Simulation summary

r2SCAN predicts that Mn₄AuAl intermetallic (No. 123) has a magnetization M of 0.00 μB/atom. r2SCAN predicts that PtIn₄ intermetallic (No. 141) has a magnetization M of 0.00 μB/atom.